Simulation summary

At the r2SCAN+rVV10 level, a (10-10)-oriented YbNiAl surface (P-62m, #189) (17.1 Å film) shows a workfunction of 2.99 eV.
According to HSE, a (110)-oriented RuZn4 surface (I4/m, #87) (8.8 Å film) has a workfunction of 3.37 eV.
According to r2SCAN+SOC, the (100) surface of HfNb2VC4 (I4/mmm) (11.1 Å film) has a workfunction of 3.67 eV.
According to HSE, a (100)-oriented WTiSiGe3 surface (C2, #5) (4.2 Å film) has a workfunction of 4.67 eV.
At the rMS-RPBEl level, a (100)-oriented Zn2Cr3O8 surface (C2/m, #12) (14.2 Å film) shows a workfunction of 5.34 eV.
At the TASK level, a (010)-oriented YIrSi surface (Pnma, #62) (6.3 Å film) shows a workfunction of 3.59 eV.
At the r²SCAN level, the (110) surface of Ti2Pd2GaSb (I-42d) (8.5 Å film) shows a workfunction of 4.15 eV.
At the r2SCAN+D3(BJ)-ATM level, a (110)-oriented NbRhAl2 surface (P4/mmm, #123) (6.2 Å film) shows a workfunction of 4.43 eV.
According to SG4, a (001)-oriented CaSn2Bi2 surface (Cmcm, #63) (9.2 Å film) has a workfunction of 3.62 eV.
At the r2SCAN-L level, a (10-10)-oriented film of Sr2Pt3Zn6 (about 13 Å thick (on the ordered crystal's own axes)) shows a workfunction of 3.27 eV.
At the vdW-DF3-opt2 level, a (11-20)-oriented SrMgGa4 surface (P-6m2, #187) (11.0 Å film) shows a workfunction of 3.77 eV.
According to HISS, a (100)-oriented ScIrGa surface (Pnma, #62) (12.6 Å film) has a workfunction of 3.14 eV.
According to HSE, a (10-10)-oriented InTeS2 surface (R-3m, #166) (10.9 Å film) has a workfunction of 5.39 eV.
According to r²SCAN, As substituting for Se (site 2 of 2) in a sheet of Pt2SSe3 (1 in 12) (remark: doubtful) has a workfunction of 5.64 eV.
At the GGA-PBEsol level, a (100)-oriented Ca2Pd3 surface (P4/mbm, #127) (14.0 Å film) shows a workfunction of 3.27 eV.
According to r²SCAN, the (110) surface of Ba3Au (Cmcm) (8.4 Å film) has a workfunction of 2.30 eV.
According to GGA-PBEsol, a (001)-oriented Ag4Cu3 surface (I4/mmm, #139) (12.6 Å film) has a workfunction of 4.37 eV.
At the r²SCAN level, a (110)-oriented Zr2NbBi surface (P4/mmm, #123) (7.8 Å film) shows a workfunction of 4.05 eV.
At the HISS level, a (110)-oriented NbRhCuIn surface (F-43m, #216) (11.1 Å film) shows a workfunction of 4.39 eV.
According to SOGGA, a (100)-oriented Ta4AlSi surface (I422, #97) (9.3 Å film) has a workfunction of 3.81 eV.
At the HSE level, a (100)-oriented Ta4N5 surface (I4/m, #87) (6.8 Å film) shows a workfunction of 2.80 eV.
At the HSE level, the (100) surface of FePt2Ni (I-4m2) (7.4 Å film) shows a workfunction of 4.69 eV.
At the HSE level, a (110) film of Ru4RhAl5 (about 9 Å thick ({310} on the underlying cubic axes), with Ga for the outermost Al) shows a workfunction of 4.21 eV.
According to r²SCAN, a (10-10)-oriented MgCu5 surface (R32, #155) (7.8 Å film) has a workfunction of 4.06 eV.
According to GGA-PBEsol, a (100)-oriented TaB2 surface (I4_1/amd, #141) (4.8 Å film) has a workfunction of 5.24 eV. Measurements on TaB2 (P6/mmm) find a work function of 4.09 eV (298 K).
According to mTASK, a (001)-oriented Sc3Se2S2 surface (C2/m, #12) (6.4 Å film) has a workfunction of 3.56 eV.
At the r2SCAN+D3(BJ) level, a (110)-oriented AuO surface (P2_1/c, #14) (10.9 Å film) shows a workfunction of 6.44 eV.
At the HSE level, a (010)-oriented Ru3NiAl6 surface (Amm2, #38) (8.6 Å film) shows a workfunction of 4.66 eV.
At the r²SCAN level, a (10-11)-oriented Sc2Hf3N4 surface (P-3m1, #164) (5.4 Å film) shows a workfunction of 3.26 eV.
According to r²SCAN, a (100)-oriented YNiCuSi2 surface (I-4m2, #119) (5.9 Å film) has a workfunction of 4.29 eV.
According to optB88-vdW, a (10-10)-oriented HfNiGa surface (P-62m, #189) (5.9 Å film) has a workfunction of 4.23 eV.
According to GGA-PBEsol, the (100) surface of Pd7CuP2 (I4/mmm) (5.8 Å film) has a workfunction of 4.80 eV.